crystal, symmetry, system, method, result
calciotantite (CaTa4O11), -, Cr-on-Ta substitution, "the study of a defect (r2SCAN, against HSE06's band edges)", E_f(defect) at E_F = (E_V + E_C)/2 for the most favorable chemical potentials 0.88 eV
orthorhombic CuGaSeS, I212121, Pd-on-Ga substitution, "the study of a defect (r2SCAN, against HSE06's band edges)", E_f(defect) at E_F = (E_V + E_C)/2 for the most favorable chemical potentials 1.10 eV
pretulite (ScPO4), -, Fe interstitial defect, "the study of a defect (r2SCAN, against HSE06's band edges)", E_f(defect) at E_F = (E_V + E_C)/2 for the most favorable chemical potentials 3.39 eV; interstitial formation energy at mid-gap (elemental reference) 3.39 eV
triclinic La2Mo2O9, P1, Cl interstitial defect, "the study of a defect (r2SCAN, against HSE06's band edges)", E_f(defect) at E_F = (E_V + E_C)/2 for the most favorable chemical potentials 1.44 eV; interstitial formation energy at mid-gap (elemental reference) 0.09 eV
Ag2HgGeTe2Se2, C2, interstitial Zn, "the study of a defect (r2SCAN+rVV10, against HSE06's band edges)", E_f(defect) at E_F = (E_V + E_C)/2 for the most favorable chemical potentials 1.21 eV; interstitial formation energy at mid-gap (elemental reference) -0.02 eV
chalcopyrite CdGeAs2, -, Ag interstitial defect, "the study of a defect (r2SCAN, against HSE06's band edges)", E_f(defect) at E_F = (E_V + E_C)/2 for the most favorable chemical potentials 1.18 eV; interstitial formation energy at mid-gap (elemental reference) 1.18 eV
La3Sb5O12, I-43m, Ca on Sb's site, "the study of a defect (r2SCAN, against HSE06's band edges)", "E_f(defect) at E_F = (E_V + E_C)/2 for the most favorable chemical potentials 1.52 eV; defect formation energy E_f (most stable site, E_F at mid-gap, growth conditions favoring the defect) 0.50 eV"
tetragonal ordered MgSn0.5Ge0.5P2, I-4, Fe-on-Ge substitution, "the study of a defect (r2SCAN, against HSE06's band edges)", "E_f(defect) at E_F = (E_V + E_C)/2 for the most favorable chemical potentials 2.06 eV; defect formation energy E_f (most stable site, E_F at mid-gap, growth conditions favoring the defect) 2.06 eV"
triclinic CaZnSi3O8, P-1, Be interstitial defect, "the study of a defect (r2SCAN, against HSE06's band edges)", E_f(defect) at E_F = (E_V + E_C)/2 for the most favorable chemical potentials 2.04 eV; interstitial formation energy at mid-gap (elemental reference) -0.66 eV
monoclinic CdZn2Se3, Cc, Na-on-Zn substitution, "the study of a defect (r2SCAN+rVV10, against HSE06's band edges)", E_f(defect) at E_F = (E_V + E_C)/2 for the most favorable chemical potentials 0.65 eV
monoclinic LaNb7O12, P21/c, Ni interstitial defect, "the study of a defect (r2SCAN, against HSE06's band edges)", E_f(defect) at E_F = (E_V + E_C)/2 for the most favorable chemical potentials 2.22 eV; interstitial formation energy at mid-gap (elemental reference) 2.14 eV
MgO, -, B interstitial defect, "the study of a defect (r2SCAN, against HSE06's band edges)", E_f(defect) at E_F = (E_V + E_C)/2 for the most favorable chemical potentials 4.56 eV; interstitial formation energy at mid-gap (elemental reference) 4.52 eV
tetragonal AgMg2AlTe4, I-42m, Na interstitial defect, "the study of a defect (r2SCAN+rVV10, against HSE06's band edges)", E_f(defect) at E_F = (E_V + E_C)/2 for the most favorable chemical potentials 1.27 eV; interstitial formation energy at mid-gap (elemental reference) -0.41 eV
beta-MgMoO4, C2/m, Cd interstitial defect, "the study of a defect (r2SCAN, against HSE06's band edges)", E_f(defect) at E_F = (E_V + E_C)/2 for the most favorable chemical potentials 1.13 eV; interstitial formation energy at mid-gap (elemental reference) 0.96 eV
rhombohedral MgTiN2, R-3m, Bi-on-Ti substitution, "the study of a defect (r2SCAN, against HSE06's band edges)", E_f(defect) at E_F = (E_V + E_C)/2 for the most favorable chemical potentials 4.83 eV
kyanite (Al2SiO5), -, Zn interstitial defect, "the study of a defect (r2SCAN, against HSE06's band edges)", E_f(defect) at E_F = (E_V + E_C)/2 for the most favorable chemical potentials 3.62 eV; interstitial formation energy at mid-gap (elemental reference) 3.62 eV
BaSn3O4, P-62c, interstitial Cl, "the study of a defect (r2SCAN, against HSE06's band edges, with one trapped carrier's self-interaction removed)", E_f(defect) at E_F = (E_V + E_C)/2 for the most favorable chemical potentials 2.80 eV; interstitial formation energy at mid-gap (elemental reference) 0.33 eV
cubic ordered Ga0.25Al0.75Sb, P-43m, Pd-on-Al substitution, "the study of a defect (r2SCAN+rVV10, against HSE06's band edges)", E_f(defect) at E_F = (E_V + E_C)/2 for the most favorable chemical potentials 2.42 eV
Cu2GeS3, Imm2, Cu on Ge's site, "the study of a defect (r2SCAN, against HSE06's band edges)", E_f(defect) at E_F = (E_V + E_C)/2 for the most favorable chemical potentials 0.97 eV
cubic ordered ZnTe0.75Se0.25, P-43m, Mg interstitial defect, "the study of a defect (r2SCAN+rVV10, against HSE06's band edges)", E_f(defect) at E_F = (E_V + E_C)/2 for the most favorable chemical potentials 1.86 eV; interstitial formation energy at mid-gap (elemental reference) 0.57 eV
ScTeBr, Pmmn, interstitial H, "the study of a defect (r2SCAN+rVV10, against HSE06's band edges)", E_f(defect) at E_F = (E_V + E_C)/2 for the most favorable chemical potentials 1.71 eV
rhombohedral Sb2SiTe4, R-3m, Li interstitial defect, "the study of a defect (r2SCAN+rVV10, against HSE06's band edges)", E_f(defect) at E_F = (E_V + E_C)/2 for the most favorable chemical potentials 0.79 eV; interstitial formation energy at mid-gap (elemental reference) -0.87 eV
La3Ga5O12, Ia-3d, Be on Ga's site, "the study of a defect (r2SCAN, against HSE06's band edges, with one trapped carrier's self-interaction removed)", E_f(defect) at E_F = (E_V + E_C)/2 for the most favorable chemical potentials 1.35 eV
BeSnP2, I-42d, Cu on Sn's site, "the study of a defect (r2SCAN, against HSE06's band edges, with one trapped carrier's self-interaction removed)", E_f(defect) at E_F = (E_V + E_C)/2 for the most favorable chemical potentials 2.04 eV
Zn2SiO4 phase IV, -, Al interstitial defect, "the study of a defect (r2SCAN, against HSE06's band edges)", E_f(defect) at E_F = (E_V + E_C)/2 for the most favorable chemical potentials 1.17 eV; interstitial formation energy at mid-gap (elemental reference) -2.43 eV
tetragonal ordered InSb0.5As0.5, P-4m2, Fe interstitial defect, "the study of a defect (r2SCAN+rVV10, against HSE06's band edges)", E_f(defect) at E_F = (E_V + E_C)/2 for the most favorable chemical potentials 1.68 eV; interstitial formation energy at mid-gap (elemental reference) 1.68 eV
wurtzite ZnS, -, Fe-on-Zn substitution, "the study of a defect (r2SCAN, against HSE06's band edges)", E_f(defect) at E_F = (E_V + E_C)/2 for the most favorable chemical potentials 0.28 eV
tetragonal MgIn2SnAs4, I-42m, Br interstitial defect, "the study of a defect (r2SCAN+rVV10, against HSE06's band edges)", E_f(defect) at E_F = (E_V + E_C)/2 for the most favorable chemical potentials 2.72 eV; interstitial formation energy at mid-gap (elemental reference) 0.86 eV
pyrite-type GeN2, Pa-3, Pd-on-Ge substitution, "the study of a defect (r2SCAN, against HSE06's band edges)", E_f(defect) at E_F = (E_V + E_C)/2 for the most favorable chemical potentials 1.59 eV
MgZn3S4, P-43m, P on S's site, "the study of a defect (r2SCAN, against HSE06's band edges)", E_f(defect) at E_F = (E_V + E_C)/2 for the most favorable chemical potentials 1.02 eV
triclinic ordered Ga0.5Al1.5O3, P-1, In interstitial defect, "the study of a defect (r2SCAN, against HSE06's band edges)", E_f(defect) at E_F = (E_V + E_C)/2 for the most favorable chemical potentials 6.32 eV; interstitial formation energy at mid-gap (elemental reference) 6.32 eV
orthorhombic ZnGeN2, Pna21, interstitial O, "the study of a defect (r2SCAN, against HSE06's band edges)", E_f(defect) at E_F = (E_V + E_C)/2 for the most favorable chemical potentials 4.94 eV; interstitial formation energy at mid-gap (elemental reference) 1.67 eV